DFT results

YSc3AlN5 (space group Cm), neutral Sc vacancy (site 1 of 3), 50-atom cell
functional: r2SCAN
average outward displacement of the defect's nearest neighbors: 0.152 Å
greatest distance moved by any host atom: 0.227 Å

orthorhombic WCr2Si6 (tungsten chromium silicide) (space group C222), neutral Cr-on-W antisite defect (Cr_W), 36-atom cell
functional: PBEsol
average outward displacement of the defect's nearest neighbors: -0.045 Å
greatest distance moved by any host atom: 0.055 Å